DFT results

## MAX-phase CGaNb2, +0.75% (0001) biaxial strain
r2SCAN results
volume: 14.6 Å³/atom

## Mo2Si [P-31m]
HSE06 results
formation energy: 0.32 eV/atom

## CaHg2Mg2 [I4/mmm]
PET-MAD-S 1.6 (machine-learned potential) results
lowest optical phonon at the zone centre (negative if imaginary): 52.82 cm⁻¹

## ordered Ba0.5Sr0.5LaF5 [C2]
HISS+SOC results
volume: 15.9 Å³/atom

## Cd5MgS4Te2 [P3m1]
MS0 results
volume: 28.0 Å³/atom

## In4OSTe4 [Imm2]
BEEF-vdW results
remark: doubtful: it includes the strain energy of another functional's geometry
energy of mixing from In2STe2 and In2OTe2 in the I41md structure: 1.399 meV/atom

## AlIn2PSb2 [Cm], at 2 gigapascals
HSE06 results
calculated smallest direct gap: 1.122 eV

## Ir3Mn [P4/mmm], +0.75% (110) biaxial strain
r2SCAN results
remark: not the ground state
density of states within about 0.4 eV of the Fermi level: 0.942 states/eV per atom
highest zone-centre vibration of the computed cell: 238.2 cm⁻¹
largest spin moment on one atom: 3.510 μB
energy relative to the unstrained cell: 2.907 meV/atom
mean in-plane stress, positive in tension: 4.409 GPa

## N3Ta4 [I4/mmm], +0.8% strain applied along the [001] axis
r2SCAN results
remark: without LO-TO splitting
highest zone-center phonon frequency: 613 cm-1

## HgMg4O6Zn [P-3m1]
LDA results
calculated smallest direct gap: 1.287 eV

## AlAu5 [P-62m]
HSE12s results
calculated band gap: 0.00 eV

## Br2INbO [C2/m]
rVV10 results
mean electron effective mass: 2.64 m_e

## Br2FLa [P63/mmc], +0.75% strain applied along the [11-20] axis
r2SCAN+rVV10 results
energy relative to the unstrained cell: 0.348 meV/atom
uniaxial stress, positive in tension: 0.554 GPa

## AlCl6Cs2Li [Fm-3m]
LDA results
calculated smallest direct gap: 3.947 eV

## Bi2GeO5 [Cmc21], +2% (001) biaxial strain
r2SCAN results
energy relative to the unstrained cell: 6.298 meV/atom
mean in-plane stress, positive in tension: 3.291 GPa

## ordered Mg0.5Zn0.5O [Pmmn], +1.5% (100) biaxial strain, out-of-plane dimension fixed
HSE06+BSE results
refractive index at 589 nm with excitons: 1.994

## Ti4C5 [I4/m], on the lattice of Ti4N5
r2SCAN+SOC results
density of states within about 0.2 eV of the Fermi level: 0.344 states/eV per atom

## Ca3STe2 [P-3m1]
PET-OMAD-S (machine-learned potential) results
elastic constant C44: 37.23 GPa
Poisson's ratio (Hill average): 0.234
longitudinal speed of sound in a polycrystal: 4.520 km/s
transverse speed of sound in a polycrystal: 2.664 km/s
elastic Debye temperature: 289.7 K

## Al5As2P3 [R3m]
B1WC results
calculated smallest direct gap: 3.118 eV

## Au2SnY [I4/mmm]
PBEsol results
formation energy: -0.72 eV/atom

## Al2MnTe4 [I-42m], shear strain of +1.12% between the [001] and [110] directions
PET-OMat-S (machine-learned potential) results
highest zone-centre vibration of the computed cell: 355.0 cm⁻¹
energy relative to the unstrained cell: 0.212 meV/atom
shear stress: 0.193 GPa

## ordered Si0.875Sn0.125 [I-42m]
r2SCAN0 results
calculated band gap: 1.71 eV

## Mg2Zn2Se3S [C2]
PBEsol results
highest zone-centre vibration of the computed cell: 325.7 cm⁻¹
energy of mixing from MgZnSe2 and MgZnS2 in the I-42d structure: 3.612 meV/atom

## Nb2RhNiCu2Al2 [P-4m2]
PBEsol results
remark: without LO-TO splitting
highest zone-center phonon frequency: 310 cm-1

## Cd5MgS4SeTe [Cm]
r2SCAN results
mean electron effective mass: 0.16 m_e

## CuScZn2 [Fm-3m]
optB86b-vdW results
density of states within about 0.2 eV of the Fermi level: 0.388 states/eV per atom
mean Fermi velocity: 5.487 10⁵ m/s

## AlCd2NO2 [Cmc21]
PBEsol results
formation energy: -1.25 eV/atom

## Pb5S5Se2Sn2 [R3m]
GW (G0W0 from r2SCAN) results
calculated band gap: 0.26 eV

## BMgN2Na [I-4m2]
BLYP results
highest zone-centre vibration of the computed cell: 1665 cm⁻¹

## Mo3NiRu2 [P-6m2]
PBEsol results
bulk modulus: 282 GPa

## SnY [Cmcm]
PBEsol results
volume: 26.6 Å³/atom

## ordered Mg0.2Hg0.8S0.6Te0.4 [R3m]
MACE-MPA-0 (machine-learned potential) results
formation energy: -0.27 eV/atom